First-principles data

compound	system	theory	remark	core-level Cu 2p3/2 binding energy (from the Fermi level, calibrated to one measured line) [eV]	core-level Cu 2p3/2 binding-energy shift (relative to the substrate's own line) [eV]
bare Cu(111)	surface Cu atom (bonded to 8 Cu, and to Al of the adsorbate; level with the adsorbate-free surface's top heavy atom; one of 3 alike) beside the adsorbed product of the step AlMe* → Al* + Me* (earlier: AlMe3 monomer dissociates at its bond to Me, then the fragment gives Me to the face), coverage 1.14 per nm²	PBEsol ΔSCF on r2SCAN+rVV10 geometries	its lab check passed, but had no case like this; the product may have lower forms	932.71	-0.10